Computed values

Within DFT (r2SCAN), LaCuSeTe (R-3m, no. 166) is found to have a volume of 27.5 Å³/atom. TiCu2Ga intermetallic (Fm-3m, no. 225) was studied in DFT (r2SCAN), where its lattice constant a equals 5.962 Å, its density equals 7.667 g/cm³, its mean distance to the nearest neighbour equals 2.582 Å and its shortest distance from Cu to another atom equals 2.582 Å. Ti3Cu4 intermetallic (I4/mmm, no. 139) (+1% uniaxial strain along [001], other dimensions held) was studied in hybrid DFT (HSE06), where its net magnetic moment equals 0.09 μB/atom. Within MS2, Al2In2PAsSb2 (Fmm2) (remark: doubtful: it includes the strain energy of another functional's geometry) is found to have an energy of mixing from In4PAsSb2 and Al4PAsSb2 in the I-42m structure of 10.65 meV/atom.